Calculated properties

Formula	System	Theory	Result
gas-phase protolysis Ni(tmeda)Cl2 + CH3CH(CH3)OH → Ni(CH3CH(CH3)O)(tmeda)Cl + HCl	tmeda: tetramethylethylenediamine	ωB97X-D3(BJ)	reacting Ni-Cl bond length in reactant 1 2.21 Å; BO_Mayer(Ni–Cl) of the reacting bond in reactant 1 0.83; atomic charge of Ni in the first reactant from Hirshfeld population analysis 0.28 e; H–O bond length (reacting bond, second reactant) 0.96 Å; Mayer bond order of the second reactant's reacting hydrogen–oxygen bond 0.98
reaction NiCl₂ + HN(CH₃)₂ → Ni(N(CH₃)₂)Cl + HCl in the gas phase	-	ωB97X-D3(BJ)	reacting Ni-Cl bond length in reactant 1 2.07 Å; BO_Mayer(Ni–Cl) of the reacting bond in reactant 1 1.15; atomic charge of Ni in the first reactant from Hirshfeld population analysis 0.41 e; H–N bond length (reacting bond, second reactant) 1.01 Å; Mayer bond order of the second reactant's reacting hydrogen–nitrogen bond 0.98